Computed values

Q: What does B2GP-PLYP-D3(BJ)//ωB97X-D3(BJ) give for gaseous CrCp (name: (cyclopentadienyl)chromium)?
A: The vertical IP is 6.44 eV.

Q: What does HISS give for Cu substituting for Ga (CuGa) in wurtzite GaN (net spin 2 μB at charge 0 and 1 μB at charge -1) (remark: this method missed its lab check)?
A: The E(0/−1) - E_VBM is 1.10 eV and the E_CBM - E(0/−1) is 2.96 eV.

Task: estimate the RPBE//rev-vdW-DF2 result for HCOO* → CO2* + H* on W(110).
Answer: barrier height from the adsorbed reactant to the transition state 0.44 eV

Q: What does detailed balance with unit sticking on optB88-vdW//rev-vdW-DF2 give for AlCl3 on Al-terminated Al3Ti(110) (remark: the same calculation in rev-vdW-DF2 missed its lab check on binding energies)?
A: The log10 k_des(200 °C) in s⁻¹ is -4.6, the log10 k_des(300 °C) in s⁻¹ is -1.0 and the log10 k_des(400 °C) in s⁻¹ is 1.5.

Q: What does DFT (LDA) give for monoclinic HfO2 (P21/c) (clamped to the polar phase's (001) plane at +1% biaxial strain, in its own lowest orientation) (remark: not checked against measurements)?
A: The direction-averaged clamped-strain static permittivity is 18.0, the static ε^S_33 in the film frame, long axis along the normal and twofold axis in the plane is 14.7, the tr(ε_∞)/3 is 5.00, the smallest principal value of ε_r^S (static) is 14.5, the intermediate principal clamped static permittivity ε^S is 19.2 and the largest principal static ε_r at constant strain is 20.4.

Task: estimate the RPBE on rescaled rev-vdW-DF2 geometries result for substitutional Sb at the Co site 3.0 Å below the Co/Si-terminated CoSi(100) surface (remark: the same calculation in rev-vdW-DF2 missed its lab check on pure metals; the clean slab may be magnetic; run without spin, though it may be magnetic; metastable, as a structure with a displaced host atom lies over 1 eV lower).
Answer: substitutional formation energy E_f (μ_Sb from gaseous SbH3 minus 3/2 H2, μ_Co from ferromagnetic solid Co) 3.57 eV

Q: What does DFT-r2SCAN give for the Σ21 (111) twist grain boundary in diamond-cubic Si (remark: not checked against measurements; the cut leaves faces that lie above the crystal's plain ones)?
A: The work of separation of the interface is 2.74 J m-2.

Task: estimate the PBEsol + transition-state theory with r2SCAN vibrations result for a vacant Al site (VAl) in Al5Mo (#167) (remark: the same calculation in r2SCAN missed its lab check on diffusion in compounds).
Answer: base-10 logarithm of the point-defect diffusivity (cm²/s) at 300 °C for migration within the basal plane -6.4

Task: estimate the transition-state theory on r2SCAN+rVV10 (no better than guessing on published processes) result for the initial uptake of MoOCl4 after the inhibitor acetylacetone (enol) (100 Pa; a layer with a one-molecule gap in each cell wherever it stays) on bare Mo(110) versus amorphous SiO2 with 4.1 OH per nm² (precursor at 10 Pa) (remark: this method missed its lab check on sticking probabilities; first steps on ideal surfaces, not a film's selectivity; one patch of a glass that a learned potential made; the slab has a lower form; this approach missed its lab check on selectivity; uptake on Mo(110) may be too high).
Answer: log10 of the uptake rate ratio of Mo(110) to SiO2 at 250 °C 1.2, log10 of the uptake rate ratio of Mo(110) to SiO2 at 400 °C 1.8 and log10 of the uptake rate ratio of Mo(110) to SiO2 at 550 °C 2.3

Task: estimate the HSE06+rVV10 on r2SCAN+rVV10 geometries result for one Ru atom on free-standing pristine monolayer GaSe (where it lands, in a periodic sheet of 64 atoms).
Answer: E_HOMO vs. vacuum level on the side with the atom -4.65 eV and LUMO energy referenced to vacuum at the atom-bearing face -3.45 eV

Q: What does detailed balance with unit sticking on rev-vdW-DF2 give for CHCOH on Co(0001) (remark: this method missed its lab check on binding energies)?
A: The log10 k_des(200 °C) in s⁻¹ is -16.8, the log10 k_des(300 °C) in s⁻¹ is -10.8 and the log10 k_des(400 °C) in s⁻¹ is -6.6.

Q: What does r2SCAN+rVV10 give for La–Al co-doped polar o-phase Hf0.5Zr0.5O2 (Pca2_1) with La on 6.25% and Al on 6.25% of cation sites, compensated by vacancies on 3.12% of O sites (stress-free, one quasi-random Hf14Zr14La2Al2O62 cell) (remark: not checked against measurements; the polar phase is strongly distorted)?
A: The a lattice parameter is 5.256 angstrom, the b is 5.063 angstrom and the lattice parameter c is 5.101 angstrom.

Q: What does ωB97M-V//ωB97X-D3(BJ) give for gaseous Mo(CO)4(NH3)⁺ (cation of: amminetetracarbonylmolybdenum)?
A: The spin multiplicity of the ground state is 2.

Task: estimate the ωB97X-D3(BJ) result for gaseous Zn(acac) (name: (acetylacetonato)zinc).
Answer: vibrational zero-point energy 3.076 eV

Task: estimate the a mean-field microkinetic model on rev-vdW-DF2 (worse than guessing on published processes) result for thermal atomic layer deposition of Rh on Rh(111) using CpRh(CO)2 and H2O (doses: 10 Pa for 2 s then 100 Pa for 10 s, with 5 s purges) (remark: this model missed its lab check; the model has no sink for the precursor's carbon, so any that stays limits growth; self-limited growth; the cycles swing, perhaps falsely, and their mean is taken).
Answer: net Rh loading per cycle at T = 400 °C 1.6 atoms/nm²

Task: estimate the r2SCAN+rVV10 result for the TiCl4/monoclinic WO3(001) adsorption system, bare surface (coverage 0.92 per nm², intact).
Answer: shortest Cl_ads–W_surf bond distance 2.90 angstrom, shortest Ti_ads–O_surf bond distance 2.03 angstrom and maximum adsorption-induced Ti–Cl bond length change 0.145 angstrom

Q: What does HSE06-D3(BJ)//r2SCAN+rVV10 give for the reaction Zn* + en(g) → Zn(en)* (en = ethylenediamine) at a top Zn atom (originally bonded to 4 F and 1 O) on fluorinated wurtzite ZnO(10-10), with 11.9 F per nm² (1.34 nm² cell) (remark: not checked against measurements; the surface is metastable, as it has a lower form)?
A: The ligand-uptake reaction energy is -1.91 eV.

Q: What does transition-state theory on RPBE give for an isolated Mo adatom on Cu(100) whose top layer contains Zr at a fraction of 1/4 (remark: not checked against measurements; the adatom is metastable, as it's lower once it enters or rearranges the surface; functionals disagree on its spin; the added element's arrangement is assumed; the prefactor is assumed, and may be tenfold off)?
A: The rate constant k_hop(25 °C) per path, easiest direction is 9.8e+08 s⁻¹, the rate constant k_hop(100 °C) per path, easiest direction is 7.1e+09 s⁻¹, the rate constant k_hop(250 °C) per path, easiest direction is 7.4e+10 s⁻¹ and the rate constant k_hop(400 °C) per path, easiest direction is 2.9e+11 s⁻¹.

Task: estimate the transition-state theory on ωB97M-V//PBE0-D3(BJ) result for the gas-phase reaction Pt(MeCp)Me3 + H2O → PtMe3(OH) + MeCpH (remark: not checked against measurements; the saddle lies below the separated products; a structure keeps a stray imaginary mode; the barrier from the reactants' complex may be much higher).
Answer: log10 of the effective first-order rate constant in s⁻¹ for 100 Pa of coreactant at 200 °C -9.5, log10 of the effective first-order rate constant in s⁻¹ for 100 Pa of coreactant at 300 °C -7.4 and log10 of the effective first-order rate constant in s⁻¹ for 100 Pa of coreactant at 400 °C -6.1

Q: What does RPBE ΔSCF on r2SCAN+rVV10 geometries give for a C atom (bonded to 2 C and 2 Co) of intact adsorbed dicobalt hexacarbonyl tert-butylacetylene on Ir(111) with one fcc-bound O atom per four top-layer Ir atoms (2×2 periodicity) (coverage 0.98 per nm²) (remark: its lab check passed, but had no case like this; at best metastable, as a reacted form is lower)?
A: The C 1s binding energy (referenced to the Fermi level, calibrated to one measured line) is 284.02 eV.

Q: What does B2GP-PLYP-D3(BJ)//ωB97X-D3(BJ) give for gaseous GeH2(NMe2) (name: (dimethylamido)dihydridogermanium) (remark: not checked against measurements)?
A: The vertical IP is 7.11 eV, the IP_ad is 6.36 eV, the electron affinity at the fixed neutral geometry is 0.68 eV, the electron affinity (adiabatic) is 1.44 eV and the vertical photodetachment energy of the anion is 2.31 eV.

Task: estimate the DFT-r2SCAN result for samarium-doped Hf0.5Zr0.5O2 in the polar Pca2_1 phase, Sm on 12.5% of cation sites with compensating V_O on 3.12% of O sites (stress-free, one quasi-random Hf14Zr14Sm4O62 cell) (remark: not checked against measurements; the polar phase is strongly distorted).
Answer: a lattice parameter 5.249 angstrom, b 5.120 angstrom and lattice parameter c 5.159 angstrom

Q: What does transition-state theory on r2SCAN+rVV10 give for (diisopropylamino)silane adsorbed on a full inhibitor layer of aniline (bound by aniline → C6H6N* + ½ H2; 2.6 per nm²) on clean (110) surface of molybdenum (1.54 nm² cell) (remark: not checked against measurements; with estimated vibrations)?
A: The activation energy of non-dissociative desorption at 250 °C (Arrhenius) is 0.48 eV, the log10 of the prefactor of molecular desorption in s⁻¹ at 250 °C is 17.7, the log10 of the rate coefficient for molecular desorption in s⁻¹ at 150 °C is 11.9 and the log10 of the rate coefficient for molecular desorption in s⁻¹ at 250 °C is 13.0.

Task: estimate the r2SCAN-D4//PBE0-D3(BJ) result for the gas-phase reaction Si(nBu)F3 → SiF3 + nBu.
Answer: bond dissociation enthalpy (BDE) at 298 K 378.5 kJ mol⁻¹